Calculated properties

Formula & System & Method & Remark & Initial-state contribution to the O 1s binding energy shift from the average over O atoms in the defect-free film [eV] & Initial-state O 1s core-level binding energy shift relative to the same atom in the defect-free structure [eV] \\
\hline
amorphous In-Ga oxide (In:Ga = 1:2) & O atom (bonded to 1 In and 2 Ga; 3.65 Å from the defect) at an O vacancy (charge +2; the missing O was bonded to 1 In and 2 Ga; nearest metals Ga at 1.8 Å, In at 2.1 Å, Ga at 2.6 Å, Ga at 3.2 Å and In at 3.3 Å) & DFT (r2SCAN) & not checked against measurements; a learned potential made the glass; includes a lasting rearrangement of the glass; without the cell's charged background, about 0.2 eV higher per unit of positive charge; with the core hole its sign may differ & 0.12 & 0.07 \\
amorphous In-Ga oxide (In:Ga = 3:1) & O atom (bonded to 2 In and 2 Ga; 2.44 Å from the defect) at an O vacancy holding two H (charge 0; as two H on metals; the missing O was bonded to 3 In and 1 Ga; nearest metals In at 2.1 Å, Ga at 2.2 Å, In at 2.3 Å, In at 2.4 Å and In at 3.3 Å) & DFT (r2SCAN) & not checked against measurements; a learned potential made the glass; with the core hole its sign may differ & -0.01 & 0.07 \\
non-crystalline In-Ga oxide of metal composition In:Ga = 1:5 & O atom (neighbours Ga at 1.87 Å (which has 4 O), Ga at 1.91 Å (3 O), In at 2.20 Å (6 O); 1.95 Å from the defect) at an O vacancy holding one H (charge -1; as H on metal; the missing O was bonded to 3 Ga; nearest metals Ga at 1.6 Å, Ga at 1.8 Å, Ga at 2.5 Å, Ga at 3.4 Å and Ga at 3.6 Å) & DFT (r2SCAN) & not checked against measurements; a learned potential made the glass; metals trap two of the electrons, and in HSE06 such forms are almost never as stable as charge +1; without the cell's charged background, about 0.2 eV higher per unit of positive charge; with the core hole its sign may differ & -0.67 & -0.66 \\
amorphous mixed oxide of indium, gallium and zinc in the atomic proportions 5:1:3 & O atom (bonded to 4 In; 2.71 Å from the defect) at interstitial H (charge -1; as H on metal; nearest metals Zn at 1.7 Å, In at 1.9 Å, In at 2.7 Å, In at 3.3 Å and Ga at 3.3 Å) & DFT (r2SCAN) & not checked against measurements; a learned potential made the glass; usually not the lowest form at this charge; without the cell's charged background, about 0.2 eV higher per unit of positive charge; with the core hole its sign may differ & -0.08 & -0.28 \\
non-crystalline Ga-Zn oxide of metal composition Ga:Zn = 2:1 & O atom (bonded to 2 Ga and 1 Zn; 2.67 Å from the defect) at an O vacancy holding one H (charge +1; as H on metal; the missing O was bonded to 2 Ga and 1 Zn; nearest metals Ga at 2.1 Å, Zn at 2.4 Å, Ga at 2.5 Å, Ga at 2.6 Å and Zn at 3.2 Å) & DFT (r2SCAN) & not checked against measurements; a learned potential made the glass; without the cell's charged background, about 0.2 eV higher per unit of positive charge; with the core hole its sign may differ & 0.10 & 0.51 \\
non-crystalline In-Zn oxide of metal composition In:Zn = 1:5 & O atom (bonded to 1 In and 2 Zn; 1.49 Å from the defect) at an O vacancy holding two H (charge +2; as one H on metal and a hydroxyl; the missing O was bonded to 2 In and 2 Zn; nearest metals Zn at 1.9 Å, Zn at 1.9 Å, In at 2.6 Å, In at 2.9 Å and Zn at 3.3 Å) & DFT (r2SCAN) & not checked against measurements; a learned potential made the glass; without the cell's charged background, about 0.2 eV higher per unit of positive charge; with the core hole its sign may differ & -0.34 & 0.08 \\
non-crystalline In-Zn oxide of metal composition In:Zn = 1:2 & O atom (bonded to 2 In and 2 Zn; 3.58 Å from the defect) at interstitial H (charge -1; as H on metal; nearest metals Zn at 1.6 Å, In at 1.8 Å, Zn at 2.4 Å, Zn at 2.9 Å and Zn at 3.1 Å) & DFT (r2SCAN) & not checked against measurements; a learned potential made the glass; usually not the lowest form at this charge; without the cell's charged background, about 0.2 eV higher per unit of positive charge; with the core hole its sign may differ & 0.04 & -0.08 \\
non-crystalline Ga-Zn oxide of metal composition Ga:Zn = 1:1 & O atom (bonded to 2 Ga and 2 Zn; 3.57 Å from the defect) at an O vacancy with one H 2.5 Å away (charge -1; as H on metal; the missing O was bonded to 1 Ga and 2 Zn; the metals nearest to the vacant site are Ga at 1.6 Å, Zn at 1.7 Å, Zn at 2.2 Å, Ga at 2.9 Å and Ga at 3.3 Å) & DFT (r2SCAN) & not checked against measurements; a learned potential made the glass; metals trap two of the electrons; without the cell's charged background, about 0.2 eV higher per unit of positive charge; with the core hole its sign may differ & -0.37 & -0.20 \\
amorphous Ga-Zn oxide (Ga:Zn = 1:5) & O atom (bonded to 4 Zn; 3.57 Å from the defect) at an O vacancy (charge +2; the missing O was bonded to 1 Ga and 3 Zn; nearest metals Zn at 2.3 Å, Zn at 2.4 Å, Zn at 2.5 Å, Ga at 3.1 Å and Zn at 3.4 Å) & DFT (r2SCAN) & not checked against measurements; a learned potential made the glass; includes a lasting rearrangement of the glass; without the cell's charged background, about 0.2 eV higher per unit of positive charge; with the core hole its sign may differ & 0.36 & 0.29 \\
non-crystalline In-Zn oxide of metal composition In:Zn = 5:1 & O atom (bonded to 1 In and 2 Zn; 2.59 Å from the defect) at an O vacancy (charge +2; the missing O was bonded to 1 In and 2 Zn; nearest metals Zn at 2.0 Å, Zn at 2.1 Å, In at 2.3 Å, Zn at 3.2 Å and In at 3.6 Å) & DFT (r2SCAN) & not checked against measurements; a learned potential made the glass; without the cell's charged background, about 0.2 eV higher per unit of positive charge; with the core hole its sign may differ & 0.13 & 0.56 \\
amorphous mixed oxide of indium, gallium and zinc in the atomic proportions 1:2:1 & O atom (bonded to 2 Ga and 1 Zn; to 3 Ga and 1 Zn without the defect; 2.79 Å from the defect) at an O vacancy with one H 3.9 Å away (charge -1; as H on metal; the missing O was bonded to 1 In and 2 Ga; the metals nearest to the vacant site are In at 1.4 Å, Ga at 1.7 Å, Zn at 2.2 Å, Ga at 2.8 Å and Zn at 3.6 Å) & DFT (r2SCAN) & not checked against measurements; a learned potential made the glass; metals trap two of the electrons, and in HSE06 such forms are almost never as stable as charge +1; without the cell's charged background, about 0.2 eV higher per unit of positive charge; with the core hole its sign may differ & 0.13 & -0.12 \\
non-crystalline In-Zn oxide of metal composition In:Zn = 1:1 & O atom (bonded to 3 In and 1 Zn; to 2 In and 1 Zn without the defect; 3.60 Å from the defect) at an O vacancy with one H 2.3 Å away (charge -1; as H on metal; the missing O was bonded to 1 In and 3 Zn; the metals nearest to the vacant site are In at 1.9 Å, Zn at 2.0 Å, Zn at 2.2 Å, Zn at 2.2 Å and In at 3.0 Å) & DFT (r2SCAN) & not checked against measurements; a learned potential made the glass; it may ionize in a larger cell; metals trap two of the electrons, and in HSE06 such forms are almost never as stable as charge +1; without the cell's charged background, about 0.2 eV higher per unit of positive charge; with the core hole its sign may differ & 0.27 & 0.20 \\